Simulation summary

[r²SCAN+rVV10] restructured, fluorinated β-Ga2O3(010) surface bearing terminal and bridging fluorine, after uptake of 5.8 HF molecules per nm², 1.37 nm² cell (remark: a rebuilt layer, which a real surface needn't reach; from a provisional projection): mean ICOHP of the intact back bonds to Ga before the modification (lifted surface O bonded to 2 H of the added atoms) = -5.70 eV, mean ICOHP of the intact back bonds to Ga after the modification (lifted surface O bonded to 2 H of the added atoms) = -4.19 eV